an extra Cu atom in amorphous Ga2O3, charge +1, Fermi level at mid-gap, mean over cells' lowest sites
functional: r2SCAN+rVV10 on r2SCAN geometries
remark: not checked against measurements; a learned potential made the glass; the glass settled further in some cells
solution energy (against bulk Cu): -0.47 eV
solution energy (against a free Cu atom): -4.61 eV

an extra Zn atom in amorphous LaAlO3, charge +1, Fermi level at mid-gap, mean over cells' lowest sites
functional: r2SCAN+rVV10 on r2SCAN geometries
remark: not checked against measurements; a learned potential made the glass
solution energy (against bulk Zn): 0.88 eV
solution energy (against a free Zn atom): -0.81 eV

WN (tungsten mononitride) (Pm-3m), silver interstitial (Ag_i)
functional: r²SCAN
remark: not checked against measurements; it pushes an atom of W off its site
solution energy (against bulk Ag): 5.14 eV

OsAl (Pm-3m), interstitial C, most stable site, C next to 2 Al and 4 Os, C taken from diamond
functional: RPBE on rescaled r2SCAN geometries
remark: not checked against measurements
solution energy (without zero-point energy): 1.54 eV

hydrogenated amorphous silicon carbonitride (SiCN:H) with 39% H (modelled as Si36N22C28H54), one CO molecule, at one cell's lowest site, centred 2.22 Å from the nearest atom of the undisturbed glass, closest contact O to H 2.52 Å
functional: r2SCAN+rVV10
remark: not checked against measurements; the glass is a bond-switching model; for the intact gas, which may also react with the glass
solution energy (from the free gas, negative if bound): -0.22 eV
zero-point correction to the solution energy: 0.03 eV

TiTaN2 (I4_1/amd), substitutional tungsten on the tantalum site (W_Ta), atomically ordered alloy
functional: r²SCAN
remark: not checked against measurements
solution energy (against bulk W and bulk Ta): 1.98 eV

NbC (columbium carbide) (Fm-3m), substitutional copper on the niobium site (Cu_Nb), element-rich limits at μ_i = μ_i(pure element) or where a vacancy formation energy reaches zero, other compounds neglected
functional: r²SCAN
remark: not checked against measurements
solution energy (Nb-rich, Cu from bulk Cu): 3.05 eV
solution energy (C-rich, Cu from bulk Cu): 2.98 eV

Si46N32C26H28 model of a-SiCN:H at 21 at% H, one Ar atom, at the minimum-energy site of one simulation cell, centre 2.54 Å from the closest atom of the guest-free glass, closest contact Ar···H = 2.57 Å
functional: rev-vdW-DF2 on r2SCAN+rVV10 geometries
remark: not checked against measurements; the glass is a bond-switching model
solution energy (from the free gas, negative if bound): -0.28 eV

NbAl3 (niobium trialuminide) (I4/mmm), oxygen interstitial (O_i), O incorporated from H2O with loss of H2, at its preferred site coordinated to 5 Al and 1 Nb
functional: RPBE on rescaled r2SCAN geometries
remark: not checked against measurements
solution energy (without zero-point energy): 1.29 eV
solution energy (with zero-point energy from r2SCAN): 1.06 eV

amorphous hydrogenated carbon (a-C:H) containing 36 at.% hydrogen (C96H54 model), one HCl molecule, most stable site in a single supercell, center 2.36 Å from the nearest unperturbed host atom, shortest guest–host distance d(H–H) = 2.07 Å
functional: r2SCAN+rVV10
remark: not checked against measurements; the glass is a bond-switching model; for the intact gas, which may also react with the glass
solution energy (from the free gas, negative if bound): 0.15 eV
zero-point correction to the solution energy: 0.06 eV

additional aluminum atom in the amorphous Si2N2O matrix, charge state 0, averaged over the lowest-energy site in each cell
functional: r2SCAN+rVV10 on r2SCAN geometries
remark: not checked against measurements; a learned potential made the glass; charge or spin leaves the guest in some cells; the guest binds to a flaw of the glass in some cells; the glass settled further in some cells
solution energy (against bulk Al): -0.07 eV
solution energy (against a free Al atom): -3.81 eV

Ni2Al3 (P-3m1), one O atom captured by the Ni monovacancy, O coordinated by 4 Al, vacancy formation energy included, O referenced to O2 gas and removed Ni to elemental Ni
functional: PBEsol on rescaled r2SCAN geometries
remark: not checked against measurements
solution energy (without zero-point energy): -1.44 eV
solution energy (with zero-point energy from r2SCAN): -1.42 eV

CoSi2 (cobalt disilicide) (Fm-3m), substitutional tantalum on the cobalt site (Ta_Co), element-rich limits at μ_i = μ_i(pure element) or where a vacancy formation energy reaches zero, other compounds neglected
functional: RPBE on r2SCAN geometries
remark: not checked against measurements
solution energy (Co-rich, Ta from bulk Ta): 2.81 eV
solution energy (Si-rich, Ta from bulk Ta): 1.57 eV

Co (cobalt metal) (Fm-3m), nitrogen interstitial (N_i), FM, ground-state site, N–Co CN = 6, μ_N from NH3 less the released H2
functional: RPBE
remark: this method missed its lab check on heats of solution
solution energy (without zero-point energy): 1.53 eV
solution energy (with zero-point energy): 1.13 eV

a-SiN:H with 20 at.% H (Si44N62H26 model), one NH3 molecule, at the minimum-energy site of one simulation cell, centre 1.89 Å from the closest atom of the guest-free glass, closest contact H···N = 1.78 Å
functional: r2SCAN on r2SCAN+rVV10 geometries
remark: not checked against measurements; the glass is a bond-switching model; for the intact gas, which may also react with the glass
solution energy (from the free gas, negative if bound): -0.51 eV

W2C (tungsten hemicarbide) (P-31m), substitutional nickel on the tungsten site (Ni_W), element-rich limits at μ_i = μ_i(pure element) or where a vacancy formation energy reaches zero, other compounds neglected
functional: PBEsol on r2SCAN geometries
remark: not checked against measurements
solution energy (W-rich, Ni from bulk Ni): 0.68 eV
solution energy (C-rich, Ni from bulk Ni): 0.58 eV